DFT results

a freestanding ZrO2 membrane with (011) faces and 8 cation layers, derived from the polar oIII polymorph (Pca2_1) (P_s along c, 1 × (NH2⁻ on the + face, H⁺ on the − face) adsorbed per cell of area 38 Å²) was studied in LDA on r2SCAN+rVV10 geometries (remark: not checked against measurements; rough, as the bare film leaves this phase), where its reaction energy ΔE per +/− charge pair deposited on the surfaces of the adsorbate-free slab, with NH3 as reactant (negative if downhill) equals -0.415 eV. Within r2SCAN+rVV10, a freestanding (100)-oriented tetragonal HfO2 (P42/nmc) thin film with a thickness of 8 cation layers (indexed with a = 3.6 Å, b = 3.6 Å, c = 5.2 Å, coverage of 3 HF per 37 Å² on each surface) (remark: not checked against measurements; it may have no barrier to the lower form; rough, as the bare film leaves this phase; only metastable) is found to have an adsorption energy per HF relative to the bare film (negative if favorable) of -1.818 eV.